{"formula": "Li–Nb pair (neutral atoms, isolated)", "case": "lowest electronic state found, relative to the separate atoms", "xc": "scalar-relativistic LDA", "remark": "not checked against measurements", "interaction energy (0.1 Å apart) [eV]": 8463.4, "interaction energy (0.125 Å apart) [eV]": 5847.3, "interaction energy (0.15 Å apart) [eV]": 4229.3, "interaction energy (0.2 Å apart) [eV]": 2457.9, "interaction energy (0.25 Å apart) [eV]": 1590.3, "interaction energy (0.3 Å apart) [eV]": 1097.6}
{"formula": "Rb–Au pair (neutral atoms, isolated)", "case": "lowest electronic state found, relative to the separate atoms", "xc": "scalar-relativistic Hartree-Fock", "remark": "not checked against measurements", "interaction energy (0.8 Å apart) [eV]": 651.9, "interaction energy (0.9 Å apart) [eV]": 400.7, "interaction energy (1 Å apart) [eV]": 249.8, "interaction energy (1.1 Å apart) [eV]": 158.8, "interaction energy (1.2 Å apart) [eV]": 103.0, "interaction energy (1.3 Å apart) [eV]": 67.82}
{"formula": "an isolated pair of neutral B and Fe atoms", "case": "lowest electronic state found, relative to the separate atoms", "xc": "scalar-relativistic ωB97M-V", "remark": "not checked against measurements", "interaction energy (1.4 Å apart) [eV]": -0.399, "interaction energy (1.5 Å apart) [eV]": -1.218}
{"formula": "an isolated pair of neutral Ir and Pt atoms", "case": "lowest electronic state found, relative to the separate atoms", "xc": "scalar-relativistic ωB97M-V", "remark": "not checked against measurements", "interaction energy (0.45 Å apart) [eV]": 7866.8, "interaction energy (0.5 Å apart) [eV]": 5478.4, "interaction energy (0.6 Å apart) [eV]": 2804.1, "interaction energy (0.7 Å apart) [eV]": 1549.8, "interaction energy (0.8 Å apart) [eV]": 891.8, "interaction energy (0.9 Å apart) [eV]": 527.0}
{"formula": "Kr–Zr pair (neutral atoms, isolated)", "case": "lowest electronic state found, relative to the separate atoms", "xc": "scalar-relativistic ωB97M-V", "remark": "not checked against measurements", "interaction energy (0.3 Å apart) [eV]": 9086.3, "interaction energy (0.35 Å apart) [eV]": 6072.7, "interaction energy (0.4 Å apart) [eV]": 4231.8, "interaction energy (0.45 Å apart) [eV]": 3083.6, "interaction energy (0.5 Å apart) [eV]": 2247.7, "interaction energy (0.6 Å apart) [eV]": 1206.7}
{"formula": "Ir–Au pair (neutral atoms, isolated)", "case": "lowest electronic state found, relative to the separate atoms", "xc": "scalar-relativistic CCSD(T)", "remark": "not checked against measurements; lacks spin-orbit coupling, which matters here; less sure, as one determinant describes the pair poorly", "interaction energy (1.6 Å apart) [eV]": 20.75, "interaction energy (1.8 Å apart) [eV]": 7.047}
{"formula": "Ne–Al pair (neutral atoms, isolated)", "case": "lowest electronic state found, relative to the separate atoms", "xc": "scalar-relativistic Hartree-Fock", "remark": "not checked against measurements", "interaction energy (0.4 Å apart) [eV]": 635.6, "interaction energy (0.45 Å apart) [eV]": 467.4, "interaction energy (0.5 Å apart) [eV]": 355.6, "interaction energy (0.6 Å apart) [eV]": 227.1, "interaction energy (0.7 Å apart) [eV]": 150.7, "interaction energy (0.8 Å apart) [eV]": 89.12}
{"formula": "Ar–Hg pair (neutral atoms, isolated)", "case": "lowest electronic state found, relative to the separate atoms", "xc": "scalar-relativistic CCSD(T)", "remark": "not checked against measurements", "interaction energy (1 Å apart) [eV]": 163.6, "interaction energy (1.1 Å apart) [eV]": 108.5, "interaction energy (1.2 Å apart) [eV]": 73.46, "interaction energy (1.3 Å apart) [eV]": 50.40, "interaction energy (1.4 Å apart) [eV]": 34.91, "interaction energy (1.5 Å apart) [eV]": 24.39}